Simulation summary

| Crystal | Space group | System | Functional | Theoretical band gap [eV] | experimental value |
|---|---|---|---|---|---|
| ordered Sn0.25Si0.75O2 | Immm, #71 | - | revTPSS | 3.91 | - |
| B4 Bi1 P1 Sb2 | R3m, #160 | - | GW (G0W0 from HSE06) | 0.92 | - |
| In2O3 | R-3 | +0.75% shear strain between [11-20] and [1-100] | HSE06 | 2.74 | unstrained In2O3 (cubic, Ia-3): band gap = 2.8 eV |
| Ga2 S2 Se1 | Imm2, #44 | - | HSE06 | 1.69 | - |
| Fe4 Ge1 Si3 Y2 | Amm2, #38 | -2.4% biaxial strain in the (001) plane | HSE06 | 0.00 | - |
| Ca1 La3 Mg2 | P4/mmm, #123 | - | HSE06 | 0.00 | - |
| 2H-TaSe2 | P63/mmc, #194 | - | SCAN | 0.00 | band gap = 0 eV (2H, a metal, no gap) |
| Cd2 Mg4 Se5 Te1 | P1, #1 | +2% uniaxial strain along [001] | TPSSh | 2.51 | - |